Calculated properties

Zn4CdTe4S [Imm2], Ni_i by r²SCAN+rVV10 → Ni–host binding energy for a single guest atom -1.72 eV, ΔV on adding one Ni atom 4.6 Å^3, Ni-induced change in net cell magnetic moment (one atom added) 0.00 μB